Simulation summary

chromium(III) oxychloride (Pmmn) by r2SCAN+rVV10 => mass per unit volume 3.64 g/cc, energy above the convex hull of competing phases 29 meV/atom, E_coh 4.70 eV atom⁻¹; vs experiment: density 3.5 g/cm³
Dy1 Ga5 Rh1 (P4/mmm) by r²SCAN => mass per unit volume 8.17 g/cc, energy above the convex hull of competing phases 11 meV/atom, Fermi-level density of states 0.25 per eV per atom